1. ThPa2O7 (No. 166): DFT-r2SCAN theoretical band gap 3.3 eV